First-principles data

compound  space group  case  method  remark  isotropic hyperfine parameter a for ¹⁷O [MHz]  axial component of the ¹⁷O hyperfine tensor, (A∥ − A_iso)/2 [MHz]  CQ(¹⁷O) [MHz]  η  Voronoi atomic spin population ρ [electrons]  s contribution to the site's PAW-sphere spin magnetisation [electrons]
low quartz (SiO2)  -  H_i-Ga_Si complex, charge +1, spin 1/2, about C1 symmetry, nucleus: O with 1 Si at 1.60 Å and 1 Ga at 1.74 Å, 3.01 Å from the atom with the most spin  HSE06  HSE06, which gave the structure, may spread the hole too far  -0.37  -8.63  -5.66  0.52  0.048  0.001
monoclinic HfO2  P2_1/c, monoclinic  V_O-Mg_Hf complex, charge -1, spin 1/2, on the O site with 3 Hf at a mean 2.08 Å, about C1 symmetry, nucleus: O with 2 Hf at 1.99 to 2.01 Å and 1 Mg at 2.11 Å, 3.63 Å from the atom with the most spin  HSE06  -  -12.5  -2.14  1.04  0.28  0.031  0.001